Calculated properties

HSE06 ΔSCF on r2SCAN geometries gives substitutional K on the Ga site in monoclinic Ga$_2$O$_3$ (charge -2, on the Ga site with 6 O at 1.94 to 2.07 Å, atom: O with 2 Ga at 1.76 Å and 1 K at 2.29 Å, 2.3 Å from the defect) (remark: such values missed their lab check) an oxygen 1s core-electron binding energy minus its value at the same site in the defect-free lattice of -1.94 eV and an O 1s core-level shift with respect to the site-averaged pristine bulk value of -1.81 eV. r2SCAN+rVV10 with HSE06 band edges gives substitutional Cd on the Ga site in cubic GaSb (chemical potentials referenced to the elemental phases) (remark: an unsure finite-size correction; not checked against measurements) a formation energy ΔE$_f$ with the Fermi level at the center of the bandgap of 0.53 eV and a stable charge state q at midgap E$_F$ of -1 e. r²SCAN gives a Si vacancy adjacent to a H interstitial in β-N$_4$Si$_3$ (total magnetic moment 0 μB for q = +1 and 1 μB for q = 0, metastable configuration at q = 0) (remark: the same atoms are lower as another defect; the spin is unsure; such barriers missed their lab check, and real ones can be far lower) a classical barrier for hole capture at charge state 0 (configuration-coordinate diagram) of 0.02 eV and a Marcus barrier for valence-band hole capture by the 0 charge state of 0.01 eV. HSE gives S on O's site next to a vacancy of Zn in wurtzite ZnO (P63mc) (in its lowest form at each charge) (remark: not checked against measurements) a lowest eigenvalue of the elastic dipole tensor in charge state 0 (positive for lattice expansion) of -2.2 eV, an intermediate principal elastic dipole component, charge 0 (sign convention: positive = expansive) of 6.4 eV and an elastic dipole tensor, max. principal value (q = 0, > 0 for expansion) of 9.0 eV. HISS gives an O vacancy plus H close to the interface between orthorhombic-phase Hf$_{0.5}$Zr$_{0.5}$O$_2$(100) and amorphous SiO$_2$ (in o-Hf$_{0.5}$Zr$_{0.5}$O$_2$, 5.9 Å away from interface 1) (remark: one site in one model; a metastable level in HSE06; the same calculation in HSE06 missed its lab check) a CTL (+1/0) relative to the o-Hf$_{0.5}$Zr$_{0.5}$O$_2$ VBM of 5.63 eV and a CTL (0/-1) relative to the o-Hf$_{0.5}$Zr$_{0.5}$O$_2$ VBM of 5.59 eV. HSE predicts that oxygen vacancy near the HfO$_2$/Ge(001) interface (in a-HfO$_2$ at a distance of 3.4 Å from interface 1, where the upper Ge(001) surface meets HfO$_2$, at a position bonded to 3 Hf) (remark: one site in one model) has a total spin moment in charge state +2 of 0.00 Bohr magnetons and a R$_{min}$(Hf-Hf) across the vacancy (charge +2) of 3.97 Å. r²SCAN gives interstitial I (I$_\text{i}$) diffusion in titanium nitride Ti$_2$N (P4$_2$/mnm) (I at the maximum of the energy profile for [001] diffusion, with 6 Ti and 6 N as neighbors) an I Bader charge of -0.83 e and a volume of the I atom's Bader basin of 22.0 Å³. ωB97X-D3(BJ) predicts that the gas-phase ligand exchange GeCl4 + BBr3 → GeBrCl3 + BBr2Cl has a Ge-Br distance (new bond, first product) of 2.26 Å, a first-product Mayer bond order for the newly created Ge–Br bond of 1.11, a charge on Ge in the first product from Hirshfeld population analysis of 0.40 e, a length of the new boron–chlorine bond in the second reaction product of 1.73 Å, a B–Cl Mayer bond order in the second product (new bond) of 1.36 and a partial atomic charge of boron in the second product (Hirshfeld method) of 0.11 e. r²SCAN predicts that cleavage on the (100) plane of BaF2 (Fm-3m) (fluorite-type structure, a cut that shares one atomic plane's atoms between the two sides, with F outermost on both sides) (remark: this cut was chosen for its relaxed work, and a flat one may break fewer bonds) has an unrelaxed E$_{sep}$ (opening δ = 1.05 Å) of 1.010 J/m², an unrelaxed E$_{sep}$ (opening δ = 1.4 Å) of 1.349 J/m², an unrelaxed E$_{sep}$ (opening δ = 1.9 Å) of 1.672 J/m², an unrelaxed E$_{sep}$ (opening δ = 2.6 Å) of 1.896 J/m², an unrelaxed E$_{sep}$ (opening δ = 3.6 Å) of 2.002 J/m² and an unrelaxed cleavage energy at full separation of 2.037 J/m². r2SCAN-D4/SMD//B3LYP-D4 predicts that the aqueous Ge–Sn oxidation reaction between H$_2$O$_2$ and the GeH$_2$(OH)–SnH$_3$ molecular cluster model of GeSn (stepwise oxidation mechanism, 3 additional explicit waters, etchant concentration 1 mol/L) (remark: this method missed its lab check) has an effective activation Gibbs energy at 25 °C (maximum rise above the lowest preceding minimum, reactants included) of 93.7 kJ/mol and a decadic logarithm of the Eyring–Polanyi rate per bond in s⁻¹ at 25 °C with etchant at 1 mol dm⁻³ of -3.6. HSE06 on r2SCAN geometries predicts that the cadmium sulfide CdS (P6$_3$mc) (wurtzite phase, under uniaxial tensile stress in the [2$\bar{1}$$\bar{1}$0] direction) (remark: the same calculation in r2SCAN missed its lab check) has a tensile σ$_{ideal}$ (estimated at r2SCAN ε$_{peak}$) of 7.57 GPa. CCSD(T)//ωB97X-D3(BJ) gives the gas-phase conversion of Zr(OH)$_2$Cl$_2$ to Zr(OH)$_3$Cl via protonolysis by H$_2$O with release of HCl (remark: the same calculation in ωB97M-V missed its lab check on activation energies; the saddle lies below the separated products; its basis overbinds saddles with such heavy atoms, so the barrier is probably too low) a Δ‡H at 298 K (singlet PES, referenced to separated reactants) of 20.4 kJ/mol. HISS predicts that interstitial H in non-crystalline Sn-Zn oxide of metal ratio Sn:Zn = 1:1 (sample-averaged, Fermi level at the conduction band minimum (n-type limit), ½H$_2$ reference) (remark: a learned potential made the glass; not checked against measurements) has a formation energy E^f[X^q] of the lowest-energy site, q = +1 of -0.94 eV and a formation energy of the charge -1 defect at its most stable site, with only hydrides counted in the -1 state of 0.47 eV. r2SCAN+rVV10 predicts that one He atom in amorphous MgAl2O4 (at one cell's lowest site, centred 2.5 Å from the nearest atom of the undisturbed glass, closest contact He to Mg 2.51 Å, at rest) (remark: a learned potential made the glass) has a q$_{Bader}$(He) of -0.03 e, a largest atomic displacement u$_{max}$ (glass atoms only) of 0.02 Å and a strain energy E$_{strain}$ of the host glass of 0.00 eV. RPBE on r2SCAN geometries gives an Hf atom inserted into amorphous Ti$_{42}$Si$_8$N$_{50}$ (starting positions at the largest voids, after relaxation, mean over sites) (remark: the same calculation in r2SCAN missed its lab check; a learned potential made the glass; some hops end in hardly any well; single hops understate the barrier to diffusion) a single-hop diffusion barrier, easiest hop of 1.70 eV and a transition-state solution energy for the easiest hop, relative to bulk hafnium of 0.44 eV. r2SCAN ΔSCF on r2SCAN+rVV10 geometries predicts that a C atom (in a molecule with no bond to the surface; bonded to 3 H and C; one of 6 alike) of intact adsorbed Mo(NtBu)2(NMe2)2 on hydroxylated α-Al$_2$O$_3$(0001) slab carrying 15.3 bridging OH groups per square nanometer of surface (coverage = 0.73/nm2) (remark: its lab check passed, but had no case like this) has a C 1s core ionization energy (relative to the vacuum level of the surface with no adsorbate, calibrated using one experimental peak) of 289.13 eV. PBEsol ΔSCF on r2SCAN+rVV10 geometries gives a C atom (in C5HF6O2; bonded to O and 2 C; one of 2 alike) of reacted hexafluoroacetylacetone (enol) (split into C5HF6O2 (on Hf) and H (on O)) on hydroxylated monoclinic HfO2(-111), with 2.3 terminal OH, 2.3 bridging OH and 2.3 H2O per nm² (coverage 0.76 per nm²) (remark: not checked against measurements; other products may be lower; less sure, as electrons probably drifted into a level that the hole pulls down) a core-level C 1s binding-energy shift (relative to C bonded to O and 2 C in gaseous Hhfac, a mean over 2 such atoms) of -1.98 eV. r2SCAN+rVV10 predicts that one Ne atom in non-crystalline Zr$_2$Al$_2$O$_7$ (remark: not checked against measurements; a learned potential made the glass) has an incorporation energy at the lowest-energy site (relative to the isolated gas species, negative if bound, median of 5 supercells) of 0.27 eV and a ZPE-corrected solution energy at the most stable site (relative to the free gas, negative if bound, median of 5 cells) of 0.31 eV. LAK on r2SCAN+rVV10 geometries gives 2H-MoS2 (P63/mmc) with Cl on 1.56% of the S sites (5.8×10²⁰ cm⁻³) (bulk layered crystal, periodic array of neutral dopants, at the undoped r2SCAN+rVV10 lattice, site symmetry m, no spin-orbit coupling) (remark: not checked against measurements; another form is close in energy, and other methods may prefer it; one dopant per cell can't show mixed charge states) a number of delocalized host-band carriers per dopant atom of 0.00. HSE predicts that substitutional C on the B site adjacent to substitutional Mg on the B site in cubic BN (charge-state-specific ground-state geometry) (remark: not checked against measurements) has a defect relaxation volume in charge state -2 at E$_F$ = E$_{VBM}$ of 13.9 Å³, a relaxation volume of the defect with charge -2, electron chemical potential at the CBM of 12.8 Å³, a biaxial strain coefficient of the defect formation energy ((001) plane, tensile positive), lowest value over all orientations, charge state -2, Fermi energy at the valence-band edge of -594 meV/%, a maximum dE_f/dε over defect orientations for biaxial tensile strain in the (001) plane, q = -2, E$_F$ at the VBM of -505 meV/%, a strain derivative of the defect formation energy for uniaxial stress along [110] (tensile strain positive), charge state -2, E$_F$ at the VBM, minimum over defect orientations of -368 meV/% and a formation energy change per unit tensile strain under [110] uniaxial stress, highest value over orientations, q = -2, E$_F$ at the valence band maximum of -157 meV/%. r²SCAN predicts that an In atom (bonded to 5 O; 3.11 Å from the defect) at interstitial H (charge -1; as a hydroxyl; nearest metals Zn at 2.5 Å, In at 2.8 Å, Zn at 2.9 Å, Zn at 3.1 Å and In at 3.1 Å) in a-InZnO (In:Zn = 1:2) (remark: not checked against measurements; a learned potential made the glass; it may ionize in a larger cell; metals trap two of the electrons, and in HSE06 such forms are almost never as stable as charge +1; without the cell's charged background, about 0.2 eV higher per unit of positive charge; with the core hole its sign may differ) has an In 1s binding energy shift in the initial-state approximation, relative to the In mean in the pristine film of -0.04 eV and an initial-state indium 1s core-electron binding energy minus that of the same atom without the defect of -0.02 eV. PBE0-D4//rev-vdW-DF2 gives solid C4HF10Sb (SMILES FC(F)(F)[C](F)(F)[SbH][C](F)(F)C(F)(F)F) (type: molecular crystal, space group: P21/c, Z (primitive): 4, model: ordered (actual crystal disordered)) (remark: the same calculation in rev-vdW-DF2 missed its lab check on differences between like compounds; melting and decomposition are ignored) a log10 vapour pressure (Pa) at -100 °C of -0.4, a log10 vapour pressure (Pa) at -50 °C of 3.3, a log10 vapour pressure (Pa) at 0 °C of 5.5, a log10 vapour pressure (Pa) at 25 °C of 6.4 and a sublimation point at 1 Torr of 205 K. ωB97M(2) with measured sublimation enthalpies and rev-vdW-DF2's formation energy of the solid gives the reaction MoF$_5$(g) + 13/2 Si$_2$Cl$_6$(g) → MoSi$_2$(s) + 39/4 SiCl$_4$(g) + 5/4 SiF$_4$(g) (remark: the same calculation in ωB97M-V missed its lab check) a reaction enthalpy at 298 K of -9.77 eV. DD-PBE0 on HSE06 geometries gives substitutional Ru on the Ti site in antiferrodistortive O$_3$SrTi (charge +2, spin 1, about C1 symmetry, nucleus: O with 1 Ru at 1.91 Å, 1 Ti at 2.09 Å and 3 Sr at 2.75 to 2.79 Å, 1.91 Å from the atom with the most spin) (remark: some of the distortion may be the host's own) a ¹⁷O Fermi contact term of -4.65 MHz, a ¹⁷O dipolar hyperfine coupling T (A∥ = a$_{iso}$ + 2T) of 7.56 MHz, a nuclear quadrupole coupling constant of ¹⁷O of -4.87 MHz and a ∫(ρ↑ − ρ↓) dV over the atom's Voronoi cell of 0.182 electrons.